1. CsTa16C8P4S8 in P-6m2: r2SCAN V/N 17.6 Å3/atom